DFT results

gaseous CHFBrI, name: bromofluoroiodomethane by ωB97M-V without VV10//ωB97X-D3(BJ) (remark: not checked against measurements) → mean static electronic polarizability volume α′ 10.6 Å^3
gaseous BCl3(AsH3), name: (arsine)trichloroboron by ωB97M-V without VV10//ωB97X-D3(BJ) (remark: not checked against measurements) → mean static electronic polarizability volume α′ 13.5 Å^3
gaseous AlF3(CO), name: carbonyltrifluoroaluminium by ωB97M-V without VV10//ωB97X-D3(BJ) (remark: not checked against measurements) → mean static electronic polarizability volume α′ 4.97 Å^3
gaseous SnH3(OH), name: trihydrido(hydroxo)tin by ωB97M-V without VV10//ωB97X-D3(BJ) (remark: not checked against measurements) → mean static electronic polarizability volume α′ 6.72 Å^3